compound & system & method & d_avg(Mg–C) [Å] & d_avg(Mg–O) [Å] & mean bridged Mg-Mg distance [Å] & nearest H–H distance between neighbouring molecules [Å] & shortest intermolecular C···H distance [Å] & shortest intermolecular O···H distance [Å] \\
\hline
solid Mg4(OiPr)4(Me)4 & P2/c phase, molecular solid, 2 formula units in each primitive cell & rev-vdW-DF2 & 2.116 & 2.068 & 3.042 & 2.22 & 2.82 & 2.79 \\